Relaxed structures from a DFT study of Ge on Sb's site at the Ga core of the 30° Shockley partial in GaSb (F-43m)

They can include metastable forms and reference structures, such as a clean host or a free molecule. Learned potentials proposed many of the starting structures, and made any amorphous part.

The defect in the dipole's cell (Ga288GeSb287, charge -1), relaxed in r2SCAN:
576
Lattice="23.1983 -21.2788 1.0439 21.9976 21.2788 -0.9209 0 0 17.3492" pbc="T T T"
Sb 13.517 10.185 -0.389
Ga 31.081 11.06 -0.31
Sb 18.608 6.639 -0.197
Sb 26.137 6.62 -0.162
Ga 21.121 7.511 -0.162
Ga 28.636 7.495 -0.214
Sb 28.598 10.149 -0.224
Sb 21.09 10.167 -0.176
Ga 23.598 11.045 -0.17
Ga 16.044 11.058 -0.249
Sb 16.07 13.722 -0.22
Ga 26.096 14.586 -0.163
Sb 23.714 3.083 -0.077
Ga 18.675 3.985 -0.126
Ga 26.21 3.966 -0.102
Sb 23.595 13.702 -0.132
Ga 18.594 14.599 -0.144
Sb 26.121 17.243 -0.084
Sb 18.657 17.257 -0.056
Ga 21.179 18.155 -0.027
Sb 14.019 -0.481 0.15
Ga 23.83 0.43 0.052
Ga 16.463 0.451 0.058
Ga 14.037 -3.144 0.305
Ga 29.065 -3.091 0.264
Sb 31.692 -7.497 0.432
Sb 34.229 -3.869 0.431
Ga 11.611 -6.83 0.503
Ga 34.21 -6.552 0.533
Sb 11.628 -4.215 0.51
Sb 9.08 -7.585 0.642
Ga 6.609 -3.131 0.774
Ga 36.773 -3.009 0.925
Sb 6.65 -0.452 0.935
Ga 4.213 0.481 1.047
Sb 44.594 -0.457 1.181
Ga 42.116 0.447 1.245
Sb 4.564 3.123 1.306
Sb 36.909 -0.367 1.396
Ga 7.119 3.991 1.375
Sb 7.178 6.653 1.478
Ga 37.138 3.998 1.641
Sb 37.341 6.65 1.662
Ga 9.715 7.505 1.691
Sb 12.361 3.047 1.831
Ge 34.84 3.216 1.837
Ga 32.382 7.553 1.798
Sb 32.344 10.194 1.828
Ga 12.256 11.105 1.752
Ga 14.868 3.979 1.949
Sb 14.813 6.639 1.862
Sb 29.902 6.623 1.939
Sb 17.313 10.179 1.934
Sb 10.368 -0.674 2.005
Ga 29.964 3.961 2.008
Sb 22.379 6.624 2.016
Ga 17.332 7.52 1.956
Ga 24.883 7.5 2.008
Sb 24.847 10.155 1.995
Ga 27.348 11.032 1.952
Ga 19.831 11.054 1.99
Sb 19.842 13.713 2.028
Sb 27.334 13.685 1.986
Ga 22.353 14.596 2.048
Sb 32.555 -0.405 2.134
Sb 19.945 3.092 2.067
Sb 27.471 3.087 2.069
Ga 22.449 3.97 2.079
Sb 22.402 17.253 2.135
Ga 24.909 18.151 2.113
Sb 25.133 -0.455 2.211
Ga 20.098 0.443 2.242
Ga 27.625 0.434 2.169
Ga 22.756 -17.268 2.349
Sb 17.61 -0.449 2.289
Ga 12.736 0.439 2.262
Sb 20.254 -18.166 2.382
Sb 22.828 -14.612 2.43
Ga 25.337 -13.725 2.441
Ga 22.826 -6.643 2.44
Sb 22.769 -3.988 2.37
Ga 17.754 -3.103 2.396
Ga 25.272 -3.106 2.373
Ga 17.822 -13.726 2.497
Sb 17.845 -11.072 2.523
Sb 25.366 -11.066 2.473
Ga 20.341 -10.184 2.474
Ga 27.881 -10.182 2.519
Sb 20.325 -7.528 2.456
Sb 27.879 -7.522 2.492
Ga 15.313 -6.663 2.537
Sb 15.273 -4.008 2.483
Sb 30.362 -3.966 2.474
Ga 32.872 -3.023 2.525
Ga 30.395 -6.626 2.573
Ga 10.338 -3.264 2.616
Ga 34.802 0.883 2.576
Sb 32.941 -11.093 2.684
Ga 12.85 -10.226 2.664
Sb 12.835 -7.582 2.696
Sb 35.477 -7.495 2.737
Ga 7.829 -6.717 2.829
Sb 7.843 -4.072 2.888
Ga 38.01 -6.643 2.979
Ga 8.111 0.454 2.994
Sb 38.062 -3.983 3.064
Ga 40.61 -3.12 3.165
Sb 3.049 -0.459 3.22
Ga 0.575 0.455 3.286
Sb 40.875 -0.466 3.395
Ga 38.407 0.41 3.491
Sb 8.431 3.071 3.53
Sb 38.512 3.098 3.711
Ga 33.722 4.124 3.829
Ga 36.104 7.55 3.835
Ga 10.998 3.888 3.923
Sb 10.995 6.579 3.893
Sb 13.518 10.185 3.949
Sb 33.595 6.741 3.975
Ga 13.516 7.506 4.004
Ga 31.1 11.048 4.021
Sb 31.261 3.107 4.149
Sb 18.601 6.632 4.142
Ga 28.647 7.508 4.108
Sb 28.604 10.162 4.11
Ga 16.041 11.067 4.09
Sb 16.059 13.733 4.121
Sb 16.153 3.092 4.162
Ga 18.669 3.975 4.216
Ga 26.213 3.966 4.231
Sb 26.149 6.622 4.172
Ga 21.115 7.508 4.177
Sb 21.09 10.165 4.16
Ga 23.599 11.047 4.167
Sb 23.606 13.706 4.203
Ga 18.585 14.601 4.2
Ga 26.111 14.592 4.173
Sb 26.158 17.253 4.25
Ga 31.287 0.43 4.302
Sb 23.718 3.087 4.258
Sb 18.638 17.258 4.294
Ga 21.157 18.153 4.318
Sb 21.395 -0.45 4.396
Sb 28.818 -0.449 4.389
Ga 16.294 0.447 4.428
Ga 23.882 0.436 4.373
Sb 23.994 -18.16 4.511
Ga 26.515 -17.261 4.526
Ga 21.509 -3.102 4.529
Sb 13.793 -0.475 4.545
Ga 18.996 -17.278 4.567
Sb 19.076 -14.619 4.643
Sb 26.592 -14.604 4.614
Ga 21.573 -13.728 4.607
Sb 21.595 -11.069 4.639
Ga 24.1 -10.184 4.637
Sb 24.087 -7.527 4.618
Ga 19.074 -6.646 4.627
Ga 26.598 -6.647 4.645
Sb 19.018 -3.992 4.562
Sb 26.547 -3.992 4.565
Ga 14.01 -3.126 4.646
Ga 29.054 -3.092 4.604
Ga 29.115 -13.722 4.68
Sb 29.155 -11.057 4.702
Ga 16.6 -10.186 4.701
Sb 16.582 -7.535 4.691
Sb 14.118 -11.094 4.797
Ga 31.681 -10.172 4.824
Sb 31.698 -7.496 4.767
Ga 11.548 -6.654 4.849
Sb 34.248 -3.87 4.763
Ga 34.219 -6.554 4.866
Sb 11.523 -3.983 4.863
Sb 9.075 -7.58 4.98
Ga 6.67 -3.144 5.105
Ga 34.894 0.725 5.098
Ga 36.818 -3.066 5.24
Sb 6.916 -0.476 5.212
Ga 4.416 0.453 5.337
Sb 44.504 -0.457 5.552
Ga 42.023 0.449 5.628
Sb 4.592 3.112 5.632
Sb 37.165 -0.45 5.673
Ga 7.135 3.983 5.693
Sb 7.189 6.648 5.803
Ga 37.334 4.046 5.912
Sb 34.857 3.216 6.037
Sb 37.358 6.688 5.985
Ga 9.722 7.504 6.021
Ga 12.256 11.106 6.089
Sb 12.321 3.028 6.188
Sb 14.8 6.622 6.205
Ga 32.368 7.557 6.171
Sb 32.344 10.197 6.184
Ga 14.848 3.955 6.294
Ga 29.966 3.977 6.289
Sb 29.889 6.634 6.276
Ga 17.323 7.51 6.294
Ga 24.886 7.499 6.338
Sb 17.31 10.171 6.267
Sb 24.846 10.153 6.331
Ga 19.829 11.048 6.326
Ga 27.347 11.027 6.291
Sb 27.329 13.679 6.33
Sb 32.763 -0.362 6.401
Sb 19.951 3.093 6.403
Sb 27.474 3.089 6.403
Ga 22.454 3.971 6.415
Sb 22.382 6.624 6.351
Sb 19.846 13.706 6.36
Ga 22.357 14.594 6.379
Ga 24.919 18.156 6.436
Ga 20.125 0.443 6.538
Ga 27.582 0.435 6.547
Sb 22.412 17.252 6.461
Sb 17.645 -0.454 6.559
Sb 25.102 -0.455 6.576
Sb 20.236 -18.165 6.72
Ga 22.744 -17.267 6.691
Sb 22.768 -3.988 6.712
Ga 17.756 -3.107 6.719
Ga 25.27 -3.107 6.713
Sb 22.822 -14.61 6.769
Ga 17.846 -13.711 6.826
Ga 25.331 -13.717 6.781
Sb 25.366 -11.059 6.81
Ga 20.347 -10.178 6.814
Sb 20.325 -7.524 6.8
Sb 27.887 -7.514 6.828
Ga 22.826 -6.642 6.781
Sb 15.276 -4.013 6.803
Sb 30.38 -3.951 6.804
Ga 32.893 -2.995 6.843
Ga 12.568 0.423 6.764
Sb 17.852 -11.06 6.861
Ga 27.883 -10.175 6.858
Ga 15.319 -6.667 6.862
Ga 30.406 -6.615 6.906
Sb 32.943 -11.094 7.02
Ga 12.851 -10.23 6.962
Sb 12.839 -7.588 6.96
Sb 35.472 -7.494 7.078
Ga 10.308 -3.26 7.142
Ga 7.823 -6.729 7.173
Ga 38.002 -6.641 7.331
Sb 7.819 -4.088 7.262
Sb 38.044 -3.978 7.434
Ga 40.588 -3.111 7.517
Sb 3.105 -0.451 7.48
Ga 7.938 0.48 7.5
Ga 0.627 0.456 7.561
Sb 10.291 -0.667 7.753
Sb 40.759 -0.448 7.792
Ga 38.267 0.484 7.928
Sb 8.392 3.092 7.886
Sb 38.503 3.142 8.084
Sb 10.984 6.585 8.234
Ga 36.112 7.556 8.177
Ga 10.976 3.899 8.273
Ga 33.658 4.001 8.279
Sb 33.628 6.659 8.306
Ga 13.509 7.507 8.342
Sb 13.517 10.184 8.285
Sb 28.598 10.15 8.449
Ga 16.044 11.058 8.425
Ga 31.083 11.056 8.361
Ga 31.417 0.477 8.545
Sb 16.172 3.089 8.497
Sb 31.186 3.121 8.482
Ga 18.676 3.985 8.55
Sb 18.608 6.639 8.478
Sb 26.137 6.62 8.512
Ga 21.121 7.511 8.513
Ga 28.635 7.497 8.452
Sb 21.09 10.167 8.499
Ga 23.598 11.044 8.505
Sb 16.07 13.722 8.453
Sb 23.595 13.702 8.542
Ga 18.595 14.598 8.53
Ga 26.096 14.585 8.512
Sb 23.718 3.084 8.596
Ga 26.216 3.967 8.566
Sb 26.121 17.242 8.591
Sb 18.658 17.256 8.618
Ga 21.181 18.154 8.648
Sb 21.343 -0.45 8.747
Sb 28.92 -0.443 8.687
Ga 23.834 0.431 8.726
Ga 16.462 0.451 8.733
Sb 24.005 -18.161 8.837
Sb 14.019 -0.481 8.825
Ga 19.009 -17.273 8.916
Ga 26.526 -17.263 8.851
Sb 26.597 -14.606 8.941
Ga 21.573 -13.726 8.948
Sb 19.003 -3.988 8.901
Sb 26.557 -3.984 8.9
Ga 21.497 -3.102 8.867
Ga 29.069 -3.091 8.935
Sb 19.073 -14.613 8.984
Ga 29.123 -13.733 9.01
Sb 21.6 -11.068 8.977
Sb 29.156 -11.065 9.037
Ga 16.591 -10.19 9.039
Ga 24.105 -10.181 8.976
Sb 16.566 -7.536 9.032
Sb 24.095 -7.524 8.955
Ga 19.06 -6.644 8.966
Ga 26.606 -6.64 8.98
Ga 14.037 -3.145 8.98
Sb 14.095 -11.071 9.134
Sb 31.692 -7.498 9.106
Sb 34.226 -3.87 9.102
Ga 31.68 -10.176 9.16
Ga 11.611 -6.831 9.178
Ga 34.21 -6.555 9.207
Sb 11.628 -4.216 9.185
Sb 9.081 -7.588 9.317
Ga 6.609 -3.133 9.449
Ga 36.773 -3.03 9.601
Sb 6.65 -0.453 9.61
Ga 4.213 0.481 9.721
Sb 44.594 -0.458 9.855
Ga 42.116 0.445 9.916
Sb 4.563 3.123 9.98
Ga 7.119 3.991 10.05
Sb 36.931 -0.387 10.076
Sb 7.178 6.653 10.153
Ga 37.315 4.048 10.3
Sb 37.351 6.688 10.335
Ga 9.715 7.504 10.365
Ga 12.256 11.103 10.427
Sb 12.361 3.047 10.506
Sb 34.829 3.22 10.503
Sb 14.813 6.638 10.537
Ga 32.371 7.555 10.477
Sb 32.344 10.196 10.505
Ga 14.868 3.978 10.623
Sb 29.894 6.63 10.614
Ga 17.332 7.519 10.631
Sb 17.313 10.178 10.608
Ga 27.348 11.032 10.627
Sb 10.367 -0.675 10.681
Sb 19.948 3.093 10.742
Sb 27.472 3.087 10.742
Ga 29.961 3.973 10.681
Sb 22.38 6.624 10.691
Ga 24.884 7.5 10.682
Sb 24.847 10.155 10.67
Ga 19.831 11.054 10.664
Sb 19.842 13.712 10.703
Sb 27.335 13.684 10.661
Ga 22.353 14.596 10.722
Sb 32.521 -0.432 10.806
Ga 27.631 0.433 10.842
Ga 22.453 3.97 10.753
Sb 22.403 17.253 10.81
Ga 24.909 18.151 10.788
Sb 25.136 -0.453 10.885
Ga 12.735 0.439 10.937
Ga 20.099 0.443 10.916
Ga 22.76 -17.268 11.024
Sb 22.771 -3.987 11.044
Ga 25.274 -3.105 11.048
Sb 17.611 -0.449 10.963
Sb 20.258 -18.168 11.057
Sb 22.828 -14.612 11.105
Ga 25.338 -13.726 11.116
Sb 25.366 -11.067 11.147
Ga 20.347 -10.179 11.148
Sb 20.327 -7.525 11.131
Ga 22.828 -6.641 11.114
Sb 30.354 -3.975 11.149
Ga 17.754 -3.103 11.07
Ga 17.844 -13.714 11.171
Sb 17.85 -11.063 11.197
Ga 27.881 -10.185 11.193
Sb 27.876 -7.526 11.166
Ga 15.314 -6.664 11.212
Ga 30.392 -6.634 11.248
Sb 15.273 -4.009 11.158
Ga 32.866 -3.047 11.202
Ga 12.852 -10.229 11.339
Ga 10.338 -3.265 11.291
Ga 34.812 0.709 11.344
Sb 32.941 -11.094 11.359
Sb 12.835 -7.584 11.371
Sb 35.477 -7.496 11.412
Ga 7.83 -6.72 11.504
Sb 7.843 -4.075 11.563
Ga 38.011 -6.649 11.655
Sb 38.064 -3.988 11.743
Ga 8.111 0.454 11.669
Ga 40.613 -3.125 11.84
Sb 3.049 -0.458 11.894
Ga 0.575 0.455 11.96
Sb 40.887 -0.471 12.072
Ga 38.419 0.394 12.175
Sb 8.431 3.07 12.204
Sb 38.534 3.084 12.414
Ga 36.114 7.547 12.531
Ga 10.998 3.887 12.598
Sb 10.995 6.578 12.568
Sb 13.517 10.184 12.625
Ga 33.64 4.16 12.684
Sb 33.592 6.769 12.663
Ga 13.516 7.505 12.679
Ga 31.101 11.043 12.703
Sb 16.153 3.092 12.835
Sb 31.215 3.09 12.838
Sb 18.601 6.631 12.816
Sb 26.148 6.621 12.848
Ga 28.645 7.509 12.791
Sb 21.09 10.165 12.835
Sb 28.603 10.162 12.787
Ga 23.599 11.047 12.842
Ga 16.041 11.065 12.765
Sb 16.06 13.731 12.797
Ga 26.111 14.592 12.847
Sb 23.722 3.087 12.933
Ga 18.669 3.975 12.89
Ga 26.218 3.966 12.91
Ga 21.115 7.508 12.851
Sb 23.606 13.705 12.877
Ga 18.585 14.599 12.875
Sb 26.158 17.253 12.924
Ga 23.883 0.436 13.047
Ga 31.285 0.409 12.992
Sb 18.639 17.257 12.97
Ga 21.158 18.153 12.993
Sb 28.811 -0.454 13.068
Sb 21.395 -0.45 13.07
Ga 16.294 0.446 13.102
Sb 23.992 -18.16 13.188
Ga 19.015 -17.277 13.247
Ga 26.514 -17.261 13.202
Sb 19.018 -3.993 13.236
Sb 26.544 -3.994 13.241
Ga 21.509 -3.103 13.203
Sb 13.793 -0.476 13.219
Sb 19.077 -14.618 13.322
Sb 26.591 -14.604 13.289
Ga 21.575 -13.728 13.283
Sb 21.595 -11.069 13.315
Ga 24.101 -10.184 13.312
Sb 24.087 -7.528 13.293
Ga 19.074 -6.646 13.302
Ga 26.597 -6.649 13.32
Ga 14.01 -3.126 13.321
Ga 29.052 -3.098 13.282
Ga 29.115 -13.723 13.355
Sb 29.154 -11.058 13.377
Ga 16.602 -10.187 13.378
Sb 16.582 -7.536 13.366
Sb 31.698 -7.498 13.442
Sb 34.246 -3.875 13.441
Sb 14.119 -11.095 13.474
Ga 31.681 -10.174 13.499
Ga 11.549 -6.656 13.525
Ga 34.219 -6.558 13.542
Sb 11.523 -3.984 13.537
Sb 9.075 -7.584 13.656
Ga 6.67 -3.144 13.779
Ga 36.817 -3.072 13.918
Sb 6.916 -0.476 13.886
Ga 34.906 0.719 13.857
Ga 4.415 0.453 14.012
Sb 44.508 -0.457 14.227
Ga 42.029 0.449 14.308
Sb 4.593 3.112 14.307
Sb 37.186 -0.458 14.365
Ga 7.135 3.983 14.368
Sb 7.189 6.648 14.478
Ga 37.335 4.038 14.608
Sb 37.356 6.682 14.679
Ga 9.722 7.504 14.696
Sb 34.86 3.201 14.796
Ga 12.256 11.106 14.764
Sb 12.322 3.028 14.863
Sb 14.8 6.622 14.879
Ga 32.371 7.55 14.882
Sb 17.31 10.17 14.942
Sb 32.344 10.193 14.868
Ga 14.848 3.955 14.968
Ga 29.963 3.975 15
Sb 22.382 6.624 15.025
Sb 29.889 6.632 14.956
Ga 17.323 7.509 14.968
Ga 24.886 7.499 15.015
Sb 24.846 10.153 15.006
Ga 19.829 11.047 15
Ga 27.346 11.027 14.968
Sb 19.846 13.706 15.035
Sb 27.329 13.679 15.005
Sb 32.752 -0.369 15.097
Sb 19.951 3.093 15.077
Sb 27.472 3.087 15.087
Ga 22.453 3.97 15.09
Ga 22.357 14.594 15.054
Sb 22.412 17.252 15.136
Ga 24.918 18.157 15.111
Sb 17.645 -0.454 15.233
Ga 20.125 0.443 15.212
Ga 27.577 0.434 15.228
Sb 25.097 -0.457 15.252
Sb 20.234 -18.165 15.409
Ga 22.743 -17.267 15.369
Sb 22.821 -14.61 15.446
Sb 22.766 -3.99 15.388
Ga 17.756 -3.108 15.394
Ga 25.267 -3.108 15.389
Ga 12.568 0.423 15.438
Ga 17.843 -13.715 15.507
Ga 25.331 -13.718 15.456
Sb 17.85 -11.063 15.539
Sb 25.366 -11.06 15.485
Ga 20.346 -10.18 15.49
Ga 27.883 -10.176 15.533
Sb 20.324 -7.526 15.475
Sb 27.886 -7.515 15.503
Ga 15.319 -6.668 15.538
Ga 22.824 -6.644 15.456
Sb 15.276 -4.014 15.477
Sb 30.378 -3.953 15.482
Ga 32.893 -3.004 15.525
Ga 12.85 -10.232 15.643
Sb 12.838 -7.589 15.635
Ga 30.405 -6.618 15.581
Sb 32.943 -11.095 15.695
Sb 35.472 -7.495 15.755
Ga 7.822 -6.728 15.847
Ga 10.307 -3.26 15.816
Sb 7.818 -4.087 15.936
Ga 38.002 -6.641 16.007
Sb 38.043 -3.979 16.113
Ga 40.587 -3.11 16.192
Sb 3.106 -0.451 16.155
Ga 0.628 0.456 16.238
Ga 7.938 0.48 16.174
Sb 10.29 -0.667 16.427
Sb 40.764 -0.448 16.468
Ga 38.278 0.493 16.624
Sb 8.392 3.093 16.561
Sb 38.476 3.15 16.799
Ga 10.976 3.899 16.947
Sb 10.984 6.585 16.909
Ga 36.097 7.551 16.874
Sb 33.632 6.608 16.994
Ga 13.51 7.507 17.017
Ga 33.737 3.927 17.143
Ga 31.406 0.483 17.246
Sb 16.172 3.089 17.171
Sb 31.215 3.125 17.172
Sb 21.34 -0.451 17.422
Sb 28.913 -0.445 17.364
Sb 24.006 -18.16 17.514
Ga 26.526 -17.263 17.526
Ga 21.495 -3.103 17.542
Ga 18.985 -17.275 17.599
Sb 26.597 -14.606 17.616
Ga 21.569 -13.728 17.624
Sb 24.094 -7.525 17.63
Ga 19.058 -6.645 17.642
Sb 19.002 -3.99 17.576
Sb 26.555 -3.986 17.576
Sb 19.069 -14.616 17.665
Ga 29.123 -13.732 17.685
Sb 21.597 -11.07 17.653
Sb 29.156 -11.065 17.712
Ga 16.588 -10.192 17.717
Ga 24.102 -10.182 17.651
Sb 16.565 -7.538 17.707
Ga 26.604 -6.642 17.655
Sb 14.094 -11.076 17.811
Ga 31.679 -10.175 17.835
